compound, symmetry, functional, T_c obtained from the isotropic Eliashberg equations with spin–orbit coupling (SOC) [K]
Ta2Te, "P4/nmm, no. 129", "isotropic Eliashberg theory in PBEsol, with spin-orbit coupling", 2.4